Crystal & Symmetry & Case & Method & Result \\
\hline
intermetallic TaAu & #129 & +2.4% [100] uniaxial strain & HSE06 hybrid DFT & density of states within about 0.2 eV of the Fermi level 0.610 states/eV per atom; mean Fermi velocity 5.346 10⁵ m/s; energy relative to the unstrained cell 4.209 meV/atom; uniaxial stress, positive in tension 1.376 GPa \\
intermetallic Pd3Au & #139 & under 4 GPa pressure & MS1 & density of states within about 0.2 eV of the Fermi level 1.395 states/eV per atom; mean Fermi velocity 2.704 10⁵ m/s \\